Compound, Case, Functional, Remark, Result
amorphous InGaZnO4 (a-InGaZnO4), "Zn atom (bonded to 4 O; 3.95 Å from the defect) at an O vacancy holding one H (charge +1; as H on metal; the missing O was bonded to 1 In, 1 Ga and 1 Zn; nearest metals Zn at 2.0 Å, Ga at 2.0 Å, In at 2.5 Å, Ga at 2.7 Å and Ga at 3.1 Å)", DFT-r2SCAN, such values missed their lab check; a learned potential made the glass, ⁶⁷Zn NQCC (C_Q) 28.6 MHz; quadrupolar asymmetry parameter ηQ 0.48
non-crystalline In–Ga–Zn oxide with [In]:[Ga]:[Zn] = 2:1:1, "Zn atom (bonded to 4 O; 2.45 Å from the defect) at an O vacancy (charge +2; the missing O was bonded to 3 In and 1 Zn; nearest metals In at 2.4 Å, Zn at 2.5 Å, In at 2.6 Å, In at 2.6 Å and In at 3.4 Å)", LAK on r²SCAN geometries, such values missed their lab check; a learned potential made the glass, ⁶⁷Zn NQCC (C_Q) 21.3 MHz
amorphous In-Zn oxide (In:Zn = 1:3), "Zn atom (bonded to 4 O; 2.30 Å from the defect) at an O vacancy (charge 0; the missing O was bonded to 1 In and 3 Zn; nearest metals In at 1.7 Å, Zn at 1.8 Å, Zn at 1.9 Å, Zn at 2.3 Å and Zn at 3.4 Å)", DFT-r2SCAN, such values missed their lab check; a learned potential made the glass, ⁶⁷Zn NQCC (C_Q) 25.7 MHz; quadrupolar asymmetry parameter ηQ 0.10